With r²SCAN+rVV10, we obtain for orthorhombic Bi$_{3}$InSe$_{6}$ in Cmc2$_{1}$, no. 36 a Se 4p electron count per atom (filled states) of 4.6 and a barycentre of the filled part of the Se 4p band referenced to the valence band edge E$_{v}$ of -1.93 eV.